Calculated properties

crystal & system & method & remark & average back-bond ICOHP to Mo before surface modification (bonds that stay intact, surface Mo that receives 2 added Br) [eV] & ICOHP_avg,after of retained Mo–Mo back bonds for surface Mo coordinated by 2 added Br [eV] \\
\hline
Br-covered Mo(100) at a coverage of 7.6 Br atoms/nm², starting from the clean surface & 0.79 nm² cell & r2SCAN+rVV10 & from a provisional projection; r2SCAN+rVV10's magnetism here may be an artefact & -2.18 & -1.93 \\